Calculated properties

Q: What does r²SCAN-D4//ωB97X-D3(BJ) give for the ionizing collision of an electron with a free CuCl(NH$_2$) molecule producing Cu(NH$_2$) + Cl⁺ + 2e (remark: not checked against measurements; the double hybrid and the other functionals disagree)?
A: The thermochemical reaction threshold ΔE(0 K) is 17.03 eV.

Task: estimate the transition-state theory on r²SCAN+rVV10 result for the reaction OH* + Hacac → acac* + H2O (Hacac = acetylacetone (enol)) on amorphous SiO$_2$ surface bearing 4.1 OH groups per nm² (1.45 nm² supercell, gas pressure 10 Pa) (remark: this method missed its lab check on sticking probabilities; a higher saddle may lie on the way; one patch of a glass that a learned potential made; the slab has a lower form).
Answer: base-10 logarithm of the per-site net rate in s⁻¹ at 150 °C, assuming no competing reactions -5.2, base-10 logarithm of the per-site net rate in s⁻¹ at 250 °C, assuming no competing reactions -4.6, base-10 logarithm of the per-site net rate in s⁻¹ at 350 °C, assuming no competing reactions -4.2 and base-10 logarithm of the per-site net rate in s⁻¹ at 450 °C, assuming no competing reactions -3.9

Task: estimate the r²SCAN+rVV10 result for the etch step (*Si)2GeCl2 + HCl(g) → (*Si)GeCl3 + *SiH (HCl breaking the Ge-Si back bond; once the site has reacted with 1 Cl2; Ge in place of the reacting Si atom) on dimer-reconstructed Si(100)-(2×1) surface with each dimer atom capped by one Cl (1.18 nm^2 surface supercell) (remark: includes the strain of a crowded layer).
Answer: germanium-chlorine distance in the transition-state geometry, for the bond that forms 2.53 Å, silicon-hydrogen distance in the transition-state geometry, for the bond that forms 2.04 Å, chlorine-hydrogen distance in the transition-state geometry, for the bond that breaks 1.41 Å, germanium-silicon distance in the transition-state geometry, for the bond that breaks 3.20 Å and lower limit of the imaginary vibrational frequency at the transition state 372 cm^-1

Task: estimate the LC-ωPBE-D3(BJ)/SMD//B3LYP-D4 result for the hydrolysis of the Si–C bond in SiF$_3$-CH$_2$SiH$_3$ (a cluster model of SiC or SiCO) by water in aqueous solution (3 additional explicit water molecules, pure water, associative mechanism) (remark: this method missed its lab check).
Answer: Gibbs free energy of the product complex relative to the separated reactants at 25 °C -51.0 kJ/mol

Q: What does r²SCAN + T-matrix and Boltzmann transport give for Fe$_{\mathrm{In}}$ in GaInZnO$_4$ in R3m (BTE-RTA, 300 K, ordered host, q = 0, spin moment 5 μ$_B$ per defect, n$_{def}$ = 1 × 10²⁰ cm⁻³) (remark: this method missed its lab check; leaves out scattering by the defect's spin or reorientation; the real, disordered material conducts heat much less well)?
A: The 50% accumulation frequency of the lattice thermal conductivity is 1.7 THz and the phonon mean free path (MFP) at which cumulative κ reaches 50% of the total is 190 nm.

Q: What does rev-vdW-DF2 give for the reaction CH2CHCC* → CHCHCC* + H* on Al/Rh-terminated RhAl(110) (remark: not checked against measurements)?
A: The reaction energy with each species adsorbed separately is -0.05 eV.

Q: What does rev-vdW-DF2 give for the reaction NH3* + Cl* → NH2* + HCl* on Mo(110) precovered with 8.9 Cl per nm² (1.12 nm² cell) (remark: this method missed its lab check on clean surfaces' barriers; the barrier may be too high, as the path starts above the reactants' lowest state; the layer rearranges into a higher form than its reference, and a lower one may exist; it binds differently on the clean surface; the clean surface's value is doubtful)?
A: The coverage-induced shift of the transition-state energy from its clean-surface value, both relative to the gas phase is 1.63 eV.

Task: estimate the PBE0-D3(BJ) result for gaseous Nb(NEt2)5.
Answer: shortest Nb–N bond distance between the central atom and a ligand 1.989 Å, longest niobium-nitrogen distance from centre to ligand 2.060 Å, partial charge on the central Nb from IAO population analysis 1.48 e and net Bader charge on the Nb center 2.52 e

Q: What does ωB97M-V//ωB97X-D3(BJ) give for the process ScF(g) + e⁻ → Sc⁺(g) + F(g) + 2e⁻ (remark: not checked against measurements; spin-contaminated)?
A: The thermochemical reaction threshold ΔE(0 K) is 12.58 eV.

Q: What does DFT-HSE06 give for the Va$_{\mathrm{C}}$-N$_{\mathrm{C}}$ associate in 4H-SiC in P6$_3$mc (lowest-energy configuration for each charge state) (remark: not checked against measurements)?
A: The change in defect formation energy at -1.5% volumetric strain under hydrostatic deformation, charge state +1, Fermi level at the VBM is -114 meV, the change in defect formation energy at +1.5% volumetric strain under hydrostatic deformation, charge state +1, Fermi level at the VBM is 102 meV, the change in defect formation energy at -2% biaxial strain in the (001) plane for charge state +1, with the Fermi level at the VBM is -347 meV, the change in defect formation energy at +2% biaxial strain in the (001) plane for charge state +1, with the Fermi level at the VBM is 295 meV, the strain-induced shift in formation energy for the lowest-energy defect orientation, uniaxial stress along [100], -1% strain, q = +1, E$_F$ = E$_{VBM}$ is -104 meV and the strain-induced shift in formation energy for the lowest-energy defect orientation, uniaxial stress along [100], +1% strain, q = +1, E$_F$ = E$_{VBM}$ is 28 meV.

Q: What does scalar-relativistic r²SCAN give for an isolated system of one neutral carbon atom and one neutral fluorine atom (lowest electronic state found, head-on collision, vs. center-of-mass energy) (remark: not checked against measurements)?
A: The turning-point distance for a collision energy of 1 eV is 0.929 Å, the turning-point distance for a collision energy of 3 eV is 0.899 Å, the turning-point distance for a collision energy of 10 eV is 0.826 Å, the turning-point distance for a collision energy of 30 eV is 0.715 Å, the turning-point distance for a collision energy of 100 eV is 0.557 Å and the turning-point distance for a collision energy of 300 eV is 0.4006 Å.

Q: What does harmonic transition-state theory on r²SCAN+rVV10//rev-vdW-DF2 give for the elementary step TiBr$_2$* + H* ⟶ TiBr* + HBr* on Al-terminated γ-phase TiAl(110) (remark: the same calculation in rev-vdW-DF2 missed its lab check on barriers; the energy of spin polarization is rev-vdW-DF2's; the slab's lower magnetic state isn't used)?
A: The log10 of the forward rate constant in s⁻¹ at 200 °C, per site at unit coverages is -15.0, the log10 of the forward rate constant in s⁻¹ at 300 °C, per site at unit coverages is -10.1, the log10 of the forward rate constant in s⁻¹ at 400 °C, per site at unit coverages is -6.6 and the log10 of the reverse rate coefficient in s⁻¹ per surface site at 300 °C, for unit coverages of the reacting species is 12.1.

Q: What does DFT-r2SCAN give for a Zn atom (bonded to 4 O; 2.95 Å from the defect) at interstitial H (charge -1; as H on metal; nearest metals In at 1.9 Å, In at 2.0 Å, In at 2.2 Å, Zn at 2.9 Å and Ga at 3.2 Å) in amorphous In-Ga-Zn oxide (In:Ga:Zn = 2:2:1) (remark: not checked against measurements; a learned potential made the glass; usually not the lowest form at this charge; without the cell's charged background, about 0.2 eV higher per unit of positive charge; with the core hole its sign may differ)?
A: The initial-state Zn 1s core-level binding energy shift relative to the Zn average in the defect-free film is -0.12 eV and the initial-state contribution to the Zn 1s binding energy shift, referenced to the same atom with no defect present is -0.16 eV.

Task: estimate the r²SCAN+rVV10 result for MoO2Cl2 adsorbed on a full inhibitor layer of HCOOH (bound by HCOOH + NH2* → CHO2* + NH3; 4.3 per nm²) on amorphous Si3N4 with 4.3 NH2 and 4.3 NH per nm² (1.16 nm² cell) (remark: one patch of a glass that a learned potential made; the slab has a lower form).
Answer: shortest distance from the molecule's O to the surface's H 1.99 Å, minimum Mo(molecule)–O(inhibitor) distance 2.49 Å, shortest distance from the molecule's Mo to the surface's N 2.27 Å, height of the precursor's Mo relative to the undisturbed layer's topmost non-H atom -0.1 Å and sum of the Bader net atomic charges over the adsorbed molecule -0.19 e

Q: What does r²SCAN+rVV10 give for one Sc atom on free-standing single-layer h-BN from which one hexagonal ring of six atoms is removed (remark: this method missed its lab check)?
A: The E$_b$ at the lowest-energy site, relative to the free atom (positive = bound) is 7.32 eV, the energy of the Sc atom at its global minimum site, bulk Sc as reference is -3.12 eV and the energy relative to an adatom on the pristine sheet at its deepest site is -6.67 eV.

Q: What does r²SCAN on r²SCAN+rVV10 geometries give for 2H-WS$_2$ (P63/mmc) substitutionally doped with tantalum to 3.7×10²⁰ cm⁻³ (2% of the tungsten sites) (periodically doped bulk layered solid, neutral dopants, cell held at the pristine r2SCAN+rVV10 size and shape, no spin-orbit interaction) (remark: not checked against measurements)?
A: The ΔE$_{VBM}$ (doped minus undoped, host cores aligned) is 0.046 eV, the Bloch character retained by the valence band edge is 97 %, the percentage contribution of tantalum to the valence band maximum (VBM) is 2.0 %, the doping-induced conduction band edge shift (aligned at the host cores) is 0.020 eV, the conduction-band-edge spectral weight after doping is 99 % and the projection of the CBM state onto Ta is 0.4 %.

Task: estimate the B2GP-PLYP-D3(BJ)//ωB97X-D3(BJ) result for dissociative electron attachment to gas-phase SI$_2$ yielding SI⁻ + I (remark: not checked against measurements).
Answer: thermochemical reaction threshold ΔE(0 K) -0.92 eV

Task: estimate the r²SCAN ΔSCF on r²SCAN+rVV10 geometries result for a Ti atom (bonded to 4 I, and to 2 Ru and 2 Al of the surface) of intact adsorbed TiI4 on bare RuAl(110) (coverage 1.00 per nm²) (remark: not checked against measurements; partly dissociated, with a bond stretched by over 18%; at best metastable, as a reacted form is lower; less sure for a transition metal in a compound).
Answer: core-level Ti 2p3/2 binding-energy shift (relative to Ti bonded to 4 I in gaseous titanium tetraiodide, after adding the adsorbate-free surface's work function) -4.02 eV, initial-state part of the Ti 2p3/2 shift (relative to Ti bonded to 4 I in gaseous titanium tetraiodide, after adding the adsorbate-free surface's work function) -1.33 eV and final-state (screening) part of the Ti 2p3/2 shift (relative to Ti bonded to 4 I in gaseous titanium tetraiodide, after adding the adsorbate-free surface's work function) -2.69 eV

Q: What does r²SCAN+rVV10//rev-vdW-DF2 give for breakdown of COH already adsorbed on ruthenium (10$\bar{1}$1) into OH* and adsorbed C (remark: not checked against measurements)?
A: The reaction energy with each species adsorbed separately is -0.98 eV.

Q: What does transition-state theory on CCSD(T)//PBE0-D3(BJ) with Lindemann falloff give for the gas-phase reaction Al(N(CH3)2)Cl2 → AlHCl2 + CH3NCH2 (remark: the same calculation in ωB97M-V missed its lab check on main-group rates; the saddle lies below the separated products)?
A: The common logarithm of the gas-phase rate coefficient in s⁻¹ at 300 °C, N$_2$ pressure 100 Pa is -2.0.

Task: estimate the r²SCAN+rVV10 result for the reaction O-H* + butanal → O-(butanal·H)* on amorphous HfO$_2$ surface bearing 6.7 OH groups per nm² (simulation cell cross-section 1.19 nm²) (remark: includes a surface proton's move; one patch of a glass that a learned potential made; other bonds change too).
Answer: r(H–O) for the bond formed, product structure 0.99 Å and r(C–O) for the bond formed, product structure 1.43 Å

Task: estimate the transition-state theory on r²SCAN+rVV10 result for 1-hexene adsorbed on amorphous Al$_2$O$_3$ surface bearing 7.2 OH groups per nm² (1.11 nm² supercell, gas pressure 10 Pa) (remark: not checked against measurements; one patch of a glass that a learned potential made; the slab has a lower form).
Answer: log10 of the fractional coverage of physisorbed or chemisorbed intact molecules in equilibrium with the gas at 250 °C, not counting reactions -6.4

Q: What does RPBE//rev-vdW-DF2 give for the elementary step NH$_3$* + * → NH$_2$* + H* on TaSi$_2$(10$\bar{1}$2) with Si termination?
A: The forward activation barrier from the adsorbed reactant is 1.12 eV and the apparent activation energy relative to the gas-phase reactant is 0.67 eV.

Task: estimate the HSE06-D3(BJ)//r²SCAN+rVV10 result for the etch reaction SnF4(s) + Hacac(g) → SnF3(acac)(g) + HF(g) of bulk SnF4 in I4/mmm (remark: only r2SCAN+rVV10 has a lab check's verdict).
Answer: overall ΔE per removed atom 1.28 eV